DFT results

| Crystal | Functional | Barrier height for holes going from the film to the substrate [eV] | Barrier height for electrons going from the substrate to the film [eV] |
|---|---|---|---|
| P-31m SrSb2O6(10-12) on Cmcm Ta3N5(110) | r2SCAN+rVV10 with HSE06 band edges | -2.14 | 0.483 |
| As2Se3(010) with a K2S(110) overlayer | r2SCAN+rVV10 with HSE06 band edges | -0.511 | 0.880 |
| YNiSb(110) with a Li2Te(110) overlayer | r2SCAN+rVV10 with HSE06 band edges | -2.03 | 0.484 |
| CaGeN2(001) with a Mg2Si(111) overlayer | r2SCAN+rVV10 with HSE06 band edges | 1.88 | -1.59 |
| rhombohedral LaAlO3(0001) with a SnNb2O6(100) overlayer | r2SCAN+rVV10 with HSE06 band edges | 2.04 | -0.721 |
| R-3m BaTiF6(11-20) on P-3m1 CaMg2As2(0001) | r2SCAN+rVV10 with HSE06 band edges | -6.33 | -1.54 |
| Cu2ZnGeS4(001) with a cubic ZnS(100) overlayer | r2SCAN+rVV10 with HSE06 band edges | -0.0977 | 1.64 |
| I4/mmm Ca2ZnN2(001) on R-3m CaCN2(01-12) | r2SCAN+rVV10 with HSE06 band edges | 1.76 | -1.49 |
| CaSc2O4(001) with a NaF(100) overlayer | r2SCAN+rVV10 with HSE06 band edges | -3.15 | 0.492 |
| AlGaAs2(100) [zincblende (110)] with a CuBr(110) overlayer | r2SCAN+rVV10 with HSE06 band edges | -0.688 | -0.251 |
| KBr(100) with a LiF(100) overlayer | r2SCAN+rVV10 with HSE06 band edges | -2.75 | 3.58 |
| IrF3(01-12) with a trigonal SiO2(10-10) overlayer | r2SCAN+rVV10 with HSE06 band edges | -2.88 | 1.75 |
| ZnSe(111)A with a SrF2(111) overlayer, fit 2 | r2SCAN+rVV10 with HSE06 band edges | -5.03 | 1.70 |
| TiS2(0001) with a cubic CdS(110) overlayer | r2SCAN+rVV10 with HSE06 band edges | -0.411 | 1.09 |
| Ba3P2O8(0001) with a CaF2(111) overlayer | r2SCAN+rVV10 with HSE06 band edges | -4.29 | -1.85 |
| P3221 SiO2(10-10) on I41/amd TiO2(101) | r2SCAN+rVV10 with HSE06 band edges | -0.342 | 3.93 |
| P42/mnm SnO2(110) on P63/mmc InGaO3(10-12) | r2SCAN+rVV10 with HSE06 band edges | -0.390 | -0.835 |
| HfSe2(0001) with a NaRhO2(0001) overlayer | r2SCAN+rVV10 with HSE06 band edges | -0.310 | 1.94 |
| Li2AgSb(110) with an AlAs(110) overlayer | r2SCAN+rVV10 with HSE06 band edges | -1.55 | -0.233 |
| ScAuSn(100) with a MgO(100) overlayer | r2SCAN+rVV10 with HSE06 band edges | -3.18 | 3.36 |
| CuAlS2(110) with a hexagonal BN(0001) overlayer, fit 2 | r2SCAN+rVV10 with HSE06 band edges | -0.112 | 2.27 |
| cubic GaN(110) with a KF(100) overlayer | r2SCAN+rVV10 with HSE06 band edges | -3.78 | 1.62 |
| AlGaN2(100) [wurtzite (11-20)] with a Si(110) overlayer, fit 2 | r2SCAN+rVV10 with HSE06 band edges | 2.62 | -0.651 |
| GaAs(110) with a SnO2(100) overlayer | r2SCAN+rVV10 with HSE06 band edges | -3.18 | -1.64 |
| ZrGeTe4(010) with a PbS(111) overlayer | r2SCAN+rVV10 with HSE06 band edges | 0.506 | 0.311 |
| Fm-3m LiCl(100) on F-43m BeTe(100) | r2SCAN+rVV10 with HSE06 band edges | -4.44 | 1.07 |
| F-43m InSb(110) on P213 OsSi(110) | r2SCAN+rVV10 with HSE06 band edges | -0.600 | -1.31 |
| Ba3V2O8(01-12) with a KMgF3(100) overlayer, fit 2 | r2SCAN+rVV10 with HSE06 band edges | -1.53 | 2.93 |
| Fm-3m NaF(100) on C2/m Sc2Si2O7(010), fit 2 | r2SCAN+rVV10 with HSE06 band edges | -1.85 | 0.602 |
| P63/m Si3N4(10-10) on P42/mnm TiO2(100), fit 2 | r2SCAN+rVV10 with HSE06 band edges | 1.82 | 4.24 |
| InP(110) with an AgInS2(101) overlayer | r2SCAN+rVV10 with HSE06 band edges | -0.250 | -0.179 |
| BaS(100) with a RbCl(100) overlayer, fit 2 | r2SCAN+rVV10 with HSE06 band edges | -1.91 | 1.32 |